Task: estimate the r2SCAN+rVV10 result for a surface N atom (bonded to 3 H and Al; donating an H bond to N, donating an H bond to O; 0.1 Å above the adsorbate-free surface's top heavy atom) beside reacted acetic acid (split into C2H3O2 (with no bond to the surface) and H (on N)) on AlN(10-10) with 1 ML of NH2 on Al and 1 ML of H on N (1 ML = one per top-layer atom of that element) (surface coverage 1.08 nm⁻²) (remark: other products may be lower).
Answer: shortest N–H bond 1.02 angstrom, longest N-H bond distance 1.05 angstrom, internuclear distance of the nitrogen-aluminum bond 1.91 angstrom, r(H···N) as hydrogen-bond donor 1.91 angstrom and r(H···O) as hydrogen-bond donor 1.67 angstrom

Q: What does r2SCAN+rVV10 give for an N atom (bonded to 2 H, and to 2 W of the surface) of intact adsorbed NH2 on clean W(110) surface (surface coverage 0.88 nm⁻²) (remark: at best metastable, as a reacted form is lower)?
A: The shortest N–H bond is 1.01 angstrom, the longest N-H bond distance is 1.02 angstrom, the d(N–W_surf) is 2.17 angstrom and the z coordinate relative to the highest non-hydrogen atom of the slab without adsorbate is 1.8 angstrom.